Simulation summary

| compound | system | functional | remark | result |
|---|---|---|---|---|
| low-cristobalite SiO₂(101) carrying 4.9 single silanol (≡Si–OH) sites per nm² | etch step (*O)2Si(OH)2 + H2O(g) → (*O)Si(OH)3 + *OH (H2O breaking the Si-O back bond, with a neighbouring group of the surface as the proton's relay; once the site has reacted with 1 H2O), computational cell spanning 1.63 nm² in the surface plane | HSE06-D3(BJ)//r2SCAN+rVV10 | the product has a lower form | theoretical band gap of the thin slab with adsorbed products, including surface states 7.54 eV |
| β-Si₃N₄(0001) slab capped with 6.0 NH₂/nm² and 6.0 NH/nm² | etch step (*N)2(*NH)SnF + H2O(g) → (*N)2SnF(OH)···*NH2 (H2O adding across the Sn-N back bond (to *NH); Sn in place of the reacting Si atom), computational cell spanning 1.50 nm² in the surface plane | HSE06-D3(BJ)//r2SCAN+rVV10 | - | theoretical HOMO–LUMO gap of the thin slab before the step, including surface states 4.31 eV; vacuum-aligned HOMO level of the starting slab -5.14 eV; E_LUMO − E_vac of the slab before reaction -0.82 eV; theoretical energy gap Eg of the thin slab with its surface states at the transition state 4.34 eV; theoretical band gap of the thin slab with adsorbed products, including surface states 4.34 eV |
| slab of Si(111) whose top-layer atoms are each capped with one H | etch step (*Si)3Si• + XeF2(g) → (*Si)3SiF + XeF(g) (the dangling bond taking F from XeF2), computational cell spanning 1.15 nm² in the surface plane | r2SCAN+rVV10 | its k-points omit Γ, so the gap may be too wide | theoretical HOMO–LUMO gap of the thin slab before the step, including surface states 1.10 eV |